1. BiAlSb2Te6 (#160), +0.8% equibiaxial strain in (0001): rev-vdW-DF2 V/N 31.9 Å3/atom
2. Si3Ge5 (#6): GFN1-xTB (tight binding) V/N 23.4 Å3/atom
3. Ba3NiAgHg9 (Pmm2): PBE V/N 28.6 Å3/atom
4. half-Heusler TiPdSn: optB88-vdW V/N 20.3 Å3/atom